Computed values

formula & space group & theory & result \\
\hline
CuLa$_{6}$Pt$_{5}$ & No. 2 & r2SCAN meta-GGA & La-5d N(E$_{F}$) per eV per La atom 0.79; La-4f N(E$_{F}$) per eV per La atom 0.097; Pt-5d N(E$_{F}$) per eV per Pt atom 0.13; Cu-3d N(E$_{F}$) per eV per Cu atom 0.091 \\
CaGa$_{4}$Nb$_{2}$ & No. 139 & r2SCAN meta-GGA & Ca-3d N(E$_{F}$) per eV per Ca atom 0.46; Nb-4d N(E$_{F}$) per eV per Nb atom 1.32; Ga-4s N(E$_{F}$) per eV per Ga atom 0.030; Ga-4p N(E$_{F}$) per eV per Ga atom 0.23 \\
AmSbSc & No. 129 & r2SCAN+rVV10 & Am-6d N(E$_{F}$) per eV per Am atom 0.34; Am-5f N(E$_{F}$) per eV per Am atom 0.33; Sc-3d N(E$_{F}$) per eV per Sc atom 0.68; Sb-5s N(E$_{F}$) per eV per Sb atom 0.009; Sb-5p N(E$_{F}$) per eV per Sb atom 0.065 \\
Ti6MoZn5 & Cmmm & r2SCAN meta-GGA & Ti-3d N(E$_{F}$) per eV per Ti atom 1.31; Mo-4d N(E$_{F}$) per eV per Mo atom 0.23; Zn-3d N(E$_{F}$) per eV per Zn atom 0.020 \\
C$_{3}$S$_{6}$ScTa$_{6}$ & No. 12 & r2SCAN meta-GGA & Sc-3d N(E$_{F}$) per eV per Sc atom 0.37; Ta-5d N(E$_{F}$) per eV per Ta atom 0.43; C-2p N(E$_{F}$) per eV per C atom 0.052; S-3p N(E$_{F}$) per eV per S atom 0.090 \\
Fe$_{11}$LaW & No. 44 & r2SCAN meta-GGA & La-5d N(E$_{F}$) per eV per La atom 0.49; La-4f N(E$_{F}$) per eV per La atom 0.060; W-5d N(E$_{F}$) per eV per W atom 1.18; Fe-3d N(E$_{F}$) per eV per Fe atom 0.47 \\
CsPbTl & No. 8 & r2SCAN meta-GGA & Tl-6s N(E$_{F}$) per eV per Tl atom 0.033; Tl-6p N(E$_{F}$) per eV per Tl atom 0.64; Pb-6s N(E$_{F}$) per eV per Pb atom 0.016; Pb-6p N(E$_{F}$) per eV per Pb atom 0.37 \\
Al$_{2}$Au$_{4}$Sn & No. 166 & r2SCAN meta-GGA & Au-5d N(E$_{F}$) per eV per Au atom 0.072; Al-3p N(E$_{F}$) per eV per Al atom 0.23; Sn-5s N(E$_{F}$) per eV per Sn atom 0.077; Sn-5p N(E$_{F}$) per eV per Sn atom 0.41 \\
NbTe$_{4}$ & No. 124 & r2SCAN+rVV10 & Nb-4d N(E$_{F}$) per eV per Nb atom 0.51; Te-5s N(E$_{F}$) per eV per Te atom 0.012; Te-5p N(E$_{F}$) per eV per Te atom 0.21 \\
Ca3Y3Sn4 & Amm2 & r2SCAN meta-GGA & Ca-3d N(E$_{F}$) per eV per Ca atom 0.34; Y-4d N(E$_{F}$) per eV per Y atom 0.77; Sn-5s N(E$_{F}$) per eV per Sn atom 0.005; Sn-5p N(E$_{F}$) per eV per Sn atom 0.23 \\
Al$_{2}$Au$_{4}$Hf & No. 166 & r2SCAN meta-GGA & Hf-5d N(E$_{F}$) per eV per Hf atom 1.31; Au-5d N(E$_{F}$) per eV per Au atom 0.13; Al-3p N(E$_{F}$) per eV per Al atom 0.45 \\
Ba$_{2}$Pd$_{3}$Sn$_{4}$Zn & No. 115 & r2SCAN meta-GGA & Ba-5d N(E$_{F}$) per eV per Ba atom 0.51; Pd-4d N(E$_{F}$) per eV per Pd atom 0.25; Zn-3d N(E$_{F}$) per eV per Zn atom 0.011; Sn-5s N(E$_{F}$) per eV per Sn atom 0.049; Sn-5p N(E$_{F}$) per eV per Sn atom 0.58 \\